Computed values

We ran r2SCAN+rVV10 on the reaction O-H* + MoO2Cl2 → O-MoO2Cl* + HCl (first ligand exchange) on Ge(100)-(2×1), with one OH and one H on each dimer, and every OH on the same side of the row (1.28 nm² cell) and found that its length of the newly formed Mo-O bond in the product is 1.85 Å.
When the reaction MoO2(acac)2 → MoO2(acac)* + acac* (with further changes of bonds; MoO2(acac)2 = bis(acetylacetonato)dioxomolybdenum) on amorphous MoO3 with 4.1 OH per nm² (a model of molybdenum's native oxide) (1.46 nm² cell) is calculated with r2SCAN+rVV10 (remark: crowded by its periodic images; one patch of a glass that a learned potential made; other bonds change too), the length of the new Mo-O bond in the product (shorter of two) is 1.93 Å and the length of the new Mo-O bond in the product (longer of two) is 1.93 Å.
We ran r2SCAN+rVV10 on the reaction O-H* + MoOF4 → O-MoOF3* + HF on amorphous WO3 with 4.1 OH per nm² (a model of tungsten's native oxide) (1.46 nm² cell) (remark: one patch of a glass that a learned potential made) and found that its Mo–O bond length of the newly formed bond in the product is 1.86 Å.
We ran r2SCAN+rVV10 on the reaction MoOF4 → MoOF3* + F* on wurtzite CoO(0001) with 5.7 bridging OH per nm² (a model of cobalt's native oxide) (1.40 nm² cell) (remark: other bonds change too) and found that its Mo–O bond length of the newly formed bond in the product is 1.75 Å and its F–Co bond length of the newly formed bond in the product is 2.20 Å.